Formula; Functional; Remark; Result
amorphous GaTaO4 on GaN; r2SCAN with hybrid band edges; a learned potential made the glass; VBO (GaN − GaTaO4) 1.234 eV
hexagonal Ti2AlN (0001)/hexagonal Ca5P3O12F (0001) interface; r2SCAN+rVV10; -; "closest atomic contact across the interface 2.12 angstrom; interface dipole barrier 3.28 eV"
monoclinic Pd5B2 (100) contact to tetragonal AgInSe2 (101); r2SCAN+rVV10 with HSE06 band edges; this method failed a lab check: a barrier's change between two metals on one substrate; "ΦBn 0.28 eV; ΦBp 0.61 eV"
tetragonal ZnSiAs2 (110) on top of cubic AlP (110); r2SCAN+rVV10 with dielectric-dependent hybrid r2SCAN band edges; not checked against measurements; "VBO (ZnSiAs2 − AlP) 1.09 eV; CBO (ZnSiAs2 − AlP) 0.31 eV"
Nb4N5 contact to Ge (001); r2SCAN with HSE06 band edges; this method failed its lab check; "ΦBn 0.82 eV; ΦBp -0.17 eV"
HfO2 with a largely disordered Tl3Cr metal gate, interfacial oxygen 2 nm⁻²; r2SCAN; "a learned potential made the glass; this method failed its lab check"; effective work function (EWF) 4.467 eV
tetragonal AgInSe2 (110) on top of tetragonal AlInAs2 (100) [zincblende (110)]; HSE06; not checked against measurements; "VBO (AgInSe2 − AlInAs2) -0.56 eV; CBO (AgInSe2 − AlInAs2) -1.09 eV"
P4/mmm Ca3BN3(110) on C2/c Y2SiO5(11-1); r2SCAN+rVV10; -; "work of interfacial separation 1.33 J/m²; closest atomic contact across the interface 2.19 angstrom; interface dipole barrier 0.03 eV"
Au(001) on MgF2(110) (rutile structure); r2SCAN+rVV10 with HSE06 band edges; -; ΦBn 3.35 eV
rhombohedral BaSnF6 (10-10)/cubic BN (100) interface; r2SCAN+rVV10; -; "work of interfacial separation 1.67 J/m²; closest atomic contact across the interface 1.37 angstrom; interface dipole barrier -0.14 eV"
amorphous Ti0.9Zr0.1O2 on monolayer MoS2; dielectric-dependent PBE0; "a learned potential made the glass; this method failed its lab check"; calculated gate dielectric bandgap 4.836 eV
Ta2O5 (111)–Au (001) interface; r2SCAN+rVV10; this method failed a lab check: a work of adhesion's change between two substrates; "work of separation (WoS) 0.59 J/m²; min(W_sep, 2γ_metal) 0.59 J/m²; contact angle 125 degrees"